When hydroxylated monoclinic ZrO₂(001), with 7.5 bridging OH per nm², after replacing 5.6 OH per nm² by Cl (surface area of 1.07 nm² per cell) is calculated with r²SCAN+rVV10 (remark: from a provisional projection), the mean ICOHP of the intact back bonds to O before the modification (surface Zr bonded to 1 Cl of the added atoms) is -4.03 eV and the mean ICOHP of the intact back bonds to O after the modification (surface Zr bonded to 1 Cl of the added atoms) is -4.49 eV.